* Au2BaIn2Sr in P-3m1: DFT-r2SCAN optical reflectivity R at 450 nm 54 %, optical reflectivity R at 550 nm 61 %, optical reflectivity R at 633 nm 61 %, optical reflectivity R at 650 nm 61 %
* Pd5SbSn in P4/mmm: DFT-r2SCAN optical reflectivity R at 450 nm 53 %, optical reflectivity R at 550 nm 64 %, optical reflectivity R at 633 nm 69 %, optical reflectivity R at 650 nm 69 %
* MoNb in P4/nmm: DFT-r2SCAN optical reflectivity R at 450 nm 62 %, optical reflectivity R at 550 nm 59 %, optical reflectivity R at 633 nm 61 %, optical reflectivity R at 650 nm 62 %
* CuYZn6 in R-3m: DFT-r2SCAN optical reflectivity R at 450 nm 59 %, optical reflectivity R at 550 nm 53 %, optical reflectivity R at 633 nm 60 %, optical reflectivity R at 650 nm 64 %
* Sr4CuIn3 in Pmm2: DFT-r2SCAN optical reflectivity R at 450 nm 45 %, optical reflectivity R at 550 nm 44 %, optical reflectivity R at 633 nm 52 %, optical reflectivity R at 650 nm 54 %
* NbOScZr2 in P4/mmm: DFT-r2SCAN optical reflectivity R at 450 nm 52 %, optical reflectivity R at 550 nm 59 %, optical reflectivity R at 633 nm 61 %, optical reflectivity R at 650 nm 61 %
* AgMg3Pd4 in R-3m: DFT-r2SCAN optical reflectivity R at 450 nm 55 %, optical reflectivity R at 550 nm 60 %, optical reflectivity R at 633 nm 61 %, optical reflectivity R at 650 nm 63 %
* InMgRh2 in P4/mmm: DFT-r2SCAN optical reflectivity R at 450 nm 53 %, optical reflectivity R at 550 nm 55 %, optical reflectivity R at 633 nm 54 %, optical reflectivity R at 650 nm 54 %
* As2Mg2Y in P-3m1: DFT-r2SCAN optical reflectivity R at 450 nm 36 %, optical reflectivity R at 550 nm 24 %, optical reflectivity R at 633 nm 20 %, optical reflectivity R at 650 nm 19 %
* PTiV in Pnma: DFT-r2SCAN optical reflectivity R at 450 nm 51 %, optical reflectivity R at 550 nm 54 %, optical reflectivity R at 633 nm 57 %, optical reflectivity R at 650 nm 57 %
* Ba2Pd12Si7 in P-6: DFT-r2SCAN optical reflectivity R at 450 nm 47 %, optical reflectivity R at 550 nm 52 %, optical reflectivity R at 633 nm 60 %, optical reflectivity R at 650 nm 61 %
* ordered Zr0.8Ti0.2Rh in P4/mmm: DFT-r2SCAN optical reflectivity R at 450 nm 44 %, optical reflectivity R at 550 nm 46 %, optical reflectivity R at 633 nm 51 %, optical reflectivity R at 650 nm 52 %
* stannite Ag2SnTe4Zn: r2SCAN+rVV10 optical reflectivity R at 450 nm 33 %, optical reflectivity R at 550 nm 28 %, optical reflectivity R at 633 nm 28 %, optical reflectivity R at 650 nm 28 %
* AgMgSr in Pnma: DFT-r2SCAN optical reflectivity R at 450 nm 72 %, optical reflectivity R at 550 nm 74 %, optical reflectivity R at 633 nm 74 %, optical reflectivity R at 650 nm 75 %
* AgGe2Sc2 in P4/mbm: DFT-r2SCAN optical reflectivity R at 450 nm 46 %, optical reflectivity R at 550 nm 46 %, optical reflectivity R at 633 nm 46 %, optical reflectivity R at 650 nm 46 %
* Ga3Mg3Pd2 in Cmcm: DFT-r2SCAN optical reflectivity R at 450 nm 58 %, optical reflectivity R at 550 nm 70 %, optical reflectivity R at 633 nm 75 %, optical reflectivity R at 650 nm 77 %
* IrLa2Si2 in C2/m: DFT-r2SCAN optical reflectivity R at 450 nm 43 %, optical reflectivity R at 550 nm 45 %, optical reflectivity R at 633 nm 48 %, optical reflectivity R at 650 nm 49 %
* CInRuSc2 in P4/mmm: DFT-r2SCAN optical reflectivity R at 450 nm 47 %, optical reflectivity R at 550 nm 45 %, optical reflectivity R at 633 nm 52 %, optical reflectivity R at 650 nm 53 %
* MgCu9Sb2 in R-3m: DFT-r2SCAN optical reflectivity R at 450 nm 66 %, optical reflectivity R at 550 nm 69 %, optical reflectivity R at 633 nm 73 %, optical reflectivity R at 650 nm 74 %
* Cd3Ge2PdY3 in P-62m: DFT-r2SCAN optical reflectivity R at 450 nm 52 %, optical reflectivity R at 550 nm 44 %, optical reflectivity R at 633 nm 49 %, optical reflectivity R at 650 nm 49 %
* Y2Au3ZnAl4 in P-4m2: DFT-r2SCAN optical reflectivity R at 450 nm 48 %, optical reflectivity R at 550 nm 44 %, optical reflectivity R at 633 nm 50 %, optical reflectivity R at 650 nm 56 %
* BaHg4K in Imm2: DFT-r2SCAN optical reflectivity R at 450 nm 45 %, optical reflectivity R at 550 nm 45 %, optical reflectivity R at 633 nm 47 %, optical reflectivity R at 650 nm 47 %
* Al2Ca3 in C2/c: DFT-r2SCAN optical reflectivity R at 450 nm 58 %, optical reflectivity R at 550 nm 61 %, optical reflectivity R at 633 nm 64 %, optical reflectivity R at 650 nm 64 %
* AuMgZn in P6_3/mmc: DFT-r2SCAN optical reflectivity R at 450 nm 64 %, optical reflectivity R at 550 nm 74 %, optical reflectivity R at 633 nm 82 %, optical reflectivity R at 650 nm 83 %